Q: What does r2SCAN+rVV10 give for Mn replacing Si (site 4 of 6) in Si6Ge5Sn (P3m1) (site fraction 1/18)?
A: The M_tot per cell is 3 μ_B and the highest spin magnetic moment among all atomic sites is 3.441 μ_B.

Q: What does r²SCAN give for a neutral Ga-site vacancy in In2GaAlO6 (R3) (40-atom simulation cell)?
A: The M_tot per cell is 3 μ_B and the highest spin magnetic moment among all atomic sites is 0.469 μ_B.

Task: estimate the SCAN result for Ge replacing N in a sheet of boron nitride (BN) (site fraction 1/16).
Answer: M_tot per cell 1 μ_B and highest spin magnetic moment among all atomic sites 0.359 μ_B

Task: estimate the HSE result for a neutral S-site vacancy in a sheet of titanium disulfide (TiS2) (48-atom simulation cell) (remark: doubtful).
Answer: M_tot per cell 2 μ_B

Q: What does r2SCAN+rVV10 give for P substituting for Se (site 3 of 3) in SnGeSSe3 (P3m1) (1 in 12)?
A: The M_tot per cell is 1 μ_B and the highest spin magnetic moment among all atomic sites is 0.287 μ_B.

Q: What does GGA-PBE give for a neutral Al-site vacancy (site 2 of 2) in ScInAl2N4 (P3m1) (32-atom simulation cell)?
A: The M_tot per cell is 2.992 μ_B and the highest spin magnetic moment among all atomic sites is 0.491 μ_B.

Task: estimate the PBE+U result for Li substituting for Zn (site 1 of 2) in Zn3V2O8 (Cmce) (1 in 6) (remark: doubtful: the moment doesn't fit the electron count, so bands are partly filled on this k-mesh).
Answer: M_tot per cell 0.567 μ_B and highest spin magnetic moment among all atomic sites 0.052 μ_B

Q: What does PBE+D4 give for S substituting for P (site 2 of 3) in Al4P3As (R3m) (1 in 12) (remark: doubtful)?
A: The M_tot per cell is 0.330 μ_B and the highest spin magnetic moment among all atomic sites is 0.067 μ_B.

Q: What does GGA-PBEsol give for a neutral Ti-on-Sr antisite in tetragonal SrTiO3 (I4/mcm) (40-atom cell) (remark: doubtful: the moment doesn't fit the electron count, so bands are partly filled on this k-mesh)?
A: The M_tot per cell is 0.558 μ_B and the highest spin magnetic moment among all atomic sites is 0.738 μ_B.

Task: estimate the revPBE+D3(BJ) result for a neutral F-site vacancy in rutile magnesium fluoride (24-atom simulation cell) (remark: doubtful).
Answer: M_tot per cell 0.000 μ_B and highest spin magnetic moment among all atomic sites 0.000 μ_B

Q: What does PBE+D3(BJ) give for a neutral W vacancy in WSe2 (P63/mmc) (under -1.2% of biaxial strain in the (0001) plane, 24-atom cell) (remark: doubtful: the moment doesn't fit the electron count, so bands are partly filled on this k-mesh)?
A: The M_tot per cell is 0.745 μ_B and the highest spin magnetic moment among all atomic sites is 0.057 μ_B.

Q: What does PBE+D3(BJ) give for a neutral Al-site vacancy (6-fold site) in theta-alumina (C2/m) (30-atom simulation cell)?
A: The M_tot per cell is 3 μ_B and the highest spin magnetic moment among all atomic sites is 0.438 μ_B.

Q: What does HSE give for a neutral Sn-site vacancy in zinc-blende SiSn (32-atom simulation cell) (remark: doubtful)?
A: The M_tot per cell is 0.246 μ_B and the highest spin magnetic moment among all atomic sites is 0.012 μ_B.

Task: estimate the GGA-PBEsol result for Ge replacing As in Ca2AsH (P4/mmm) (site fraction 1/8) (remark: doubtful).
Answer: M_tot per cell 0.406 μ_B and highest spin magnetic moment among all atomic sites 0.102 μ_B

Q: What does AM05+U give for H replacing O (site 3 of 3) in Na14Mn2O9 (P-3) (site fraction 1/9) (remark: doubtful: the moment doesn't fit the electron count, so bands are partly filled on this k-mesh)?
A: The M_tot per cell is 10.12 μ_B and the highest spin magnetic moment among all atomic sites is 4.511 μ_B.

Task: estimate the GGA-PBEsol result for a neutral Ge vacancy (site 2 of 6) in SnSiGe2 (P3m1) (36-atom cell) (remark: doubtful).
Answer: M_tot per cell 0.436 μ_B and highest spin magnetic moment among all atomic sites 0.035 μ_B